Crystal & Space group & System & Method & Remark & Result \\
\hline
gas-phase dissociative electron attachment e⁻ + FeCpH → FeCp⁻ + H & - & - & B2GP-PLYP-D3(BJ)//ωB97X-D3(BJ) & not checked against measurements & thermochemical threshold energy at 0 K 2.39 eV \\
[TiCl(H$_{2}$O)$_{5}$]²⁺ complex in water & - & octahedral coordination, spin doublet & B3LYP-D4/C-PCM with no outer waters & - & O-H bond length of the most positive H 0.972 Å; zero-point energy 322.2 kJ/mol; coordination number of Ti 6 \\
a-MoO$_{3}$ with 4.1 OH/nm² (Mo native oxide model) & - & reaction O-H* + Ru(tmm)(CO)3 → O-Ru(CO)3(tmm·H)* (Ru(tmm)(CO)3 = tricarbonyl(trimethylenemethane)ruthenium) at a full inhibitor layer of 3-hexyne (bound by hexyne + H* → C6H11*; 2.7 per nm²), 1.46 nm² surface unit cell, gas-phase pressure of 10 Pa & transition-state theory on rev-vdW-DF2//r2SCAN+rVV10 & not checked against measurements; a structure isn't fully relaxed; from a constrained structure, not a true saddle; one patch of a glass that a learned potential made; with estimated vibrations & log10 of the rate constant of the reaction from the adsorbed state in s⁻¹ (250 °C) -6.5 \\
Ag & - & Vac$_{\mathrm{Ag}}$-Co$_{\mathrm{Ag}}$, lowest-energy state along the hop path & DFT (r2SCAN) & - & local moment on the solute 2.0 μB; change in the total moment from the defect 2.0 μB \\
gas-phase electron-impact dissociative ionization e + C$_{2}$F$_{3}$Cl → C$_{2}$F$_{3}$⁺ + Cl + 2e & - & parent molecule: chlorotrifluoroethylene & CCSD(T)//ωB97X-D3(BJ) & a ground state's spin is unsure & thermochemical threshold energy at 0 K 14.23 eV \\
beta-Si3N4 & P63/m & B on Si's site next to C on N's site, charge +1, spin 1/2, on the N site with 3 Si at a mean 1.73 Å, about C1 symmetry, nucleus: B with 3 N at 1.47 to 1.50 Å, part of the defect, 2.72 Å from the atom with the most spin & hybrid DFT (HSE06) & - & quadrupole coupling eQVzz/h of ¹¹B 3.40 MHz; field-gradient asymmetry η 0.07; net spin on the atom (in its Voronoi cell) 0.011 electrons; net p spin on the atom (in its PAW sphere) -0.003 electrons \\
dissociation of adsorbed CH$_{3}$I into CH$_{3}$* and I* on Si-terminated NbSi$_{2}$(10$\bar{1}$2) & - & - & optB88-vdW//rev-vdW-DF2 & the same calculation in rev-vdW-DF2 missed its lab check & activation barrier from the adsorbed reactant 0.68 eV; energy of the transition state relative to the gas-phase reactant -0.01 eV \\
one Na atom on free-standing monolayer 1H-TaS2 with two S vacancies, one in each face and as close as they can be & - & - & RPBE on rev-vdW-DF2 geometries & not checked against measurements & barrier to pass through the sheet from where it lands 3.23 eV \\
mixed adlayer of H$_{2}$S, SH and H on sphalerite-structure ZnS(110), formed by adsorbing one molecule per top-layer Zn and dissociating a third of the molecules & - & band of the wag of SH2 bonded to Zn (the lower in wavenumber of 2 such; 3 modes per cell), 1.2 nm² per periodic cell & r2SCAN+rVV10 & - & harmonic wavenumber (intensity-weighted mean) 505 cm-1; harmonic wavenumber with D in place of H 368 cm-1 \\
SiI4 adsorbed on amorphous Al2O3 with 7.2 OH per nm² & - & coverage 0.90 per nm², intact & r2SCAN+rVV10 & one small patch, and a learned potential made the glass; the surface is metastable, as it has a lower form; at best metastable, as a reacted form is lower in r2SCAN+rVV10 & shortest bond from adsorbate Si to surface O 1.84 Å; shortest hydrogen bond (O-H···I, from the surface's H to the acceptor) 2.76 Å; largest change in I-Si bond length on adsorption 0.144 Å \\
beta-Ga2O3 & C2/m & Sr on Ga's site, charge -1, on the Ga site with 6 O at 1.94 to 2.07 Å, atom: O with 2 Ga at 1.78 Å and 1 Sr at 2.26 Å, 2.3 Å from the defect & DFT (r2SCAN) & - & Bader charge of O (ground state) -1.34 e; change in the Bader charge of O (from the perfect crystal) -0.04 e \\
bare Co(0001) slab & - & reaction [C2H5O]* + HfCl4 → Cl* + [C2H5O]HfCl3 at a full inhibitor layer of ethanol (bound by EtOH → C2H5O* + ½ H2; 5.4 per nm²), in-plane cell area 1.47 nm² & rev-vdW-DF2//r2SCAN+rVV10 & not checked against measurements; a lower path may exist; the top may be a constrained point on the way into the layer & transition-state energy (relative to the separated reactants) 0.61 eV \\